Task: estimate the r2SCAN result for a tungsten interstitial in GaN (spin state with total moment 0 μB for defect charge +4 and 1 μB for defect charge +3, metastable form of the defect at charge +4) (remark: such values missed their lab check).
Answer: energy released on relaxing charge state +4 from the equilibrium geometry of charge state +3 to its own 0.60 eV, S_HR in charge state +4, from the geometry of charge state +3 20, effective mode energy in charge state +4, one-dimensional +4/+3 configuration coordinate 25 meV, energy released on relaxing charge state +3 from the equilibrium geometry of charge state +4 to its own 0.61 eV, S_HR in charge state +3, from the geometry of charge state +4 22 and effective mode energy in charge state +3, one-dimensional +4/+3 configuration coordinate 22 meV

Task: estimate the r2SCAN+rVV10 result for a surface Si atom (bonded to 3 O, and to F of the adsorbate; 2.3 Å below the adsorbate-free surface's top heavy atom) beside reacted XeF2 (split into CH3FXe (with CH3 from the slab, with no bond to the surface) and F (on Si)) on (101)-oriented α-cristobalite SiO2 with 4.9 × 10¹⁴ surface Si-CH3 groups/cm² (adsorbed at a surface density of 0.61 × 10¹⁴ per cm²) (remark: other products may be lower).
Answer: length of the shortest silicon–oxygen bond 1.60 Å, longest Si-O bond distance 1.61 Å and r(Si_surf–F_ads) 1.59 Å

Q: What does rev-vdW-DF2 give for the reaction HCOOH* → COOH* + H* on Ru(0001) precovered with 1.9 (EtCp) per nm² (1.59 nm² cell) (remark: this method missed its lab check on clean surfaces' barriers; any barrier to entering the layer is left out)?
A: The saddle-point energy with respect to the gaseous reactant is -0.43 eV.

Q: What does r2SCAN give for SrPdGa3 (Cmcm, #63) (crystal structure from r2SCAN, cell edges c, a, b in order of increasing length)?
A: The ballistic conductance per unit area across the (111) plane is 0.369 ×10¹⁵ S/m².

Q: What does LAK ΔSCF on r2SCAN geometries give for a Ga atom (neighbours O at 1.81, 1.83, 1.86 and 1.88 Å; nearest metal In at 2.91 Å) in amorphous InGaZnO4 (cooled at 3 K/ps) (defect-free, quenched sample 2) (remark: not checked against measurements; a learned potential made the glass)?
A: The ΔE_B(Ga 2p) with respect to the pristine-film Ga average is -0.24 eV.

Task: estimate the detailed balance with unit sticking on rev-vdW-DF2 result for AlCl2I adsorbed on the Al-terminated Al3Ti(110) surface (remark: this method missed its lab check on binding energies).
Answer: log10 of the desorption rate constant in s⁻¹ at 200 °C -5.4, log10 of the desorption rate constant in s⁻¹ at 300 °C -1.5 and log10 of the desorption rate constant in s⁻¹ at 400 °C 1.2

Task: estimate the PBEsol on r2SCAN+rVV10 geometries result for a slab model of the tetragonal ZrO2 (001) surface (P42/nmc, free-standing, 6 cation layers) (Miller indices referred to a 3.6 × 3.6 × 5.2 Å cell, under +3% biaxial strain, clean surfaces, symmetry-constrained) (remark: not checked against measurements).
Answer: E_rel of the parent bulk at equal strain (ref. unstrained bulk m-phase, P21/c) 196.9 meV per cation

Q: What does HSE06 give for the complex formed by titanium replacing silicon and a nitrogen monovacancy in β-Si3N4 (charge 0, spin 1/2, on the N site with 3 Si at a mean 1.73 Å, about Cs symmetry, nucleus: Ti with 4 N at 1.91 to 2.75 Å, part of the defect and with the most spin)?
A: The site spin magnetisation (Voronoi-cell integration) is 0.629 electrons, the s-projected spin magnetization within the atom's PAW sphere is 0.006 electrons, the site-projected net spin of p character (PAW sphere) is 0.011 electrons and the integrated d spin density inside the atomic PAW sphere is 0.554 electrons.

Task: estimate the r2SCAN+rVV10 result for the 6-cation-layer free-standing (10-10) slab of hexagonal wurtzite ZnO (P63mc) ((2×1) cell, 2 NH3(ads)/34 Å² on each side) (remark: not checked against measurements; sensitive to the arrangement of H).
Answer: magnitude of the vacuum potential step across the slab 0.01 eV and ionization energy shift with respect to the bare film (referenced to the bulk band edge, average of both faces) -1.73 eV

Q: What does r2SCAN+rVV10 give for the reaction Mo(cht)(CO)3 → Mo(cht)(CO)2* + CO (Mo(cht)(CO)3 = tricarbonyl(cycloheptatriene)molybdenum) on amorphous TiO2 with 4.1 OH per nm² (1.46 nm² cell) (remark: one patch of a glass that a learned potential made)?
A: The d_TS(Mo–O) of the bond formed in the reaction is 2.42 Å, the d_TS(Mo–C) of the bond cleaved in the reaction is 2.75 Å and the lower bound on the magnitude of the imaginary vibrational frequency at the transition state is 131 cm⁻¹.

Q: What does r2SCAN give for an O atom (bonded to 3 Ga; 3.56 Å from the defect) (the higher in coupling of 2 such) at an O vacancy holding two H (charge 0; as two H on metals; the missing O was bonded to 3 Ga; nearest metals Ga at 1.8 Å, Ga at 1.8 Å, Ga at 2.5 Å, Ga at 3.1 Å and Ga at 3.5 Å) in Ga2O3 with an amorphous structure (remark: such values missed their lab check; a learned potential made the glass)?
A: The ¹⁷O NMR quadrupolar coupling parameter C_Q is 5.96 MHz and the η_Q is 0.09.

Q: What does r2SCAN molecular dynamics give for one impact of a neutral 25 eV H atom on fluorinated monoclinic HfO2(-111), with 18.3 F per nm² (incident along the normal, on a line that passes 1.14 Å from F 1.0 Å above the top and 1.30 Å from Hf 0.5 Å below the top, slab at 0 K, depths below the host's highest atom, negative above it) (remark: one trajectory, not a mean)?
A: The ΔE_pot(t = 0.1 fs) is -0.02 eV, the ΔE_pot(t = 1 fs) is 0.02 eV, the ΔE_pot(t = 2 fs) is 0.28 eV, the ΔE_pot(t = 2.9 fs) is 1.06 eV, the ΔE_pot(t = 3.8 fs) is 1.72 eV and the ΔE_pot(t = 4.8 fs) is 2.28 eV.

Q: What does DD-PBE0 on HSE06 geometries give for C on O's site next to N on O's site in α-Al2O3 (R-3c) (charge 0, spin 1/2, about C1 symmetry, nucleus: Al with 5 O at 1.87 to 2.00 Å and 1 C at 2.04 Å, 2.04 Å from the atom with the most spin)?
A: The quadrupole coupling constant C_Q(²⁷Al) is -6.86 MHz and the site spin magnetisation (Voronoi-cell integration) is 0.028 electrons.

Task: estimate the r2SCAN ΔSCF on r2SCAN+rVV10 geometries result for a Cl atom (bonded to Al, and to Mo of the surface) of intact adsorbed AlCl3 on bare Mo(110) slab (adsorbed at a surface density of 0.89 × 10¹⁴ per cm²) (remark: not checked against measurements; at best metastable, as a reacted form is lower).
Answer: Cl 2p3/2 core-electron binding energy shift (ΔCEBE) relative to Cl bound to Al in an isolated AlCl3 molecule once the adsorbate-free substrate's work function is added -2.86 eV, Cl 2p3/2 XPS shift due to initial-state effects, relative to Al-bound Cl in AlCl3 vapor, after adding the work function of the surface without adsorbate 0.15 eV and final-state contribution to the Cl 2p3/2 core-level shift relative to Cl bonded to Al in gas-phase AlCl3, with the work function of the adsorbate-free surface added -3.01 eV

Task: estimate the B3LYP-D4/C-PCM result for the first transition state in the aqueous cleavage of the Si-Si bond of Si(OH)F-Si on an edge of a ten-atom cage cut from silicon and capped with H, as on a (100) face (a cluster model of silicon) by water (3 further explicit waters, in pure water, direct path with no adduct; at this point: Si-O forms, Si-Si breaks and 2 H transfers).
Answer: silicon–silicon separation along the bond to the leaving group 3.085 Å, magnitude of the imaginary wavenumber 48 cm⁻¹, length of the partially formed Si-O bond 1.705 Å and angle between the forming bond and the leaving-group bond 175 deg

Q: What does ωB97M-V//r2SCAN+rVV10 give for the etch step (*Ge)2(*SiH)GeF + HF(g) + H2O(g) → (*Ge)(*SiH)GeF2 + *GeH + H2O(g) (HF breaking the Ge-Ge back bond, with H2O as the proton's relay) on Si0.5Ge0.5(100)-(2×1), with one H on each dimer atom (lateral cell area of 1.22 nm²) (remark: r2SCAN+rVV10 missed its lab check on barriers; one random arrangement of the alloy)?
A: The intrinsic activation energy (relative to the adsorbed reactant) is 1.85 eV, the saddle-point energy relative to the separated reactants is 0.86 eV and the barrier for the reverse step, starting from the adsorbed products is 1.36 eV.